First-principles data

MnAl$_{7}$Nb$_{8}$O$_{31}$F [Pm, No. 6] / HSE06 hybrid DFT / computed band gap 2.3 eV
TlYTeSe [R3m, No. 160] / r2SCAN+rVV10 / computed band gap 1.1 eV
LiFeSb$_{2}$O$_{7}$ [Pnna, No. 52] / r2SCAN+U / computed band gap 2.6 eV
LiBaAl$_{3}$N$_{4}$ [I4$_{1}$/a, No. 88] / r2SCAN+rVV10 / computed band gap 3.0 eV
La$_{2}$Ti$_{3}$O$_{9}$ [P$\bar{3}$c1, No. 165] / HSE06 hybrid DFT / computed band gap 3.6 eV
CsKAl6O4N4 [I-42d] / HSE06 hybrid DFT / computed band gap 5.1 eV
BeSiP2 [Pna21] / DD-r2SCANH / computed band gap 2.0 eV
Ga4O5F2 [C2/m] / G0W0 with spin-orbit coupling / computed band gap 5.2 eV
Na$_{3}$HI$_{2}$ [C2/c, No. 15] / r2SCAN+rVV10 / computed band gap 4.6 eV
SiAs$_{2}$ [Pnma, No. 62] / HSE06 hybrid DFT / computed band gap 1.9 eV
(HCl)(PF$_{5}$)$_{7}$ [Amm2, No. 38] / r2SCAN+rVV10 / computed band gap 6.3 eV
TlCa23Zr3TaO32 [Fmm2] / r2SCAN0 / computed band gap 4.7 eV